{"formula": "orthorhombic Ta4CoNi", "sg": "Cmmm", "case": "superlattice with 2/2 periodicity", "xc": "DFT (r2SCAN)", "mean Co–neighbor distance (10 nearest neighbors) [Å]": 2.570}